AlN(0001), with OH on three in four of the top Al atoms and H2O on the rest, Cl atom (no bond to the surface; accepting 3 H bonds from O) of reacted HCl (split into Cl (with no bond to the surface) and H (on O)), coverage 1.00 per nm²
functional: r2SCAN+rVV10
remark: the slab has an unscreened polarization field; the surface is metastable, as it has a lower form; other products may be lower
shortest hydrogen-bond length from H to its acceptor (accepted from O): 1.83 Å
height above the adsorbate-free surface's top heavy atom: 2.1 Å